Computed values

Formula	Case	Functional	Remark	Hf 4f7/2 core-electron binding energy (CEBE) from the adsorbate-free substrate's vacuum level on a scale anchored to one measured line [eV]
hydroxylated monoclinic HfO₂(1̄11) surface (2.3 terminal OH/nm², 2.3 bridging OH/nm²)	surface Hf atom (bonded to 6 O, and to O of the adsorbate; 1.6 Å below the adsorbate-free surface's top heavy atom; one of 2 alike) beside the adsorbed product of the step O-MoO2Cl* + H2O → O-MoO2(OH)* + HCl (earlier: MoO2Cl2 binds at O-H and loses Cl as HCl), adsorbate coverage of 0.76 per nm²	r2SCAN ΔSCF on r2SCAN+rVV10 geometries	its lab check passed, but had no case like this; its calibration, in a metal, may not carry over; the product may have lower forms; less sure for a transition metal in a compound	21.47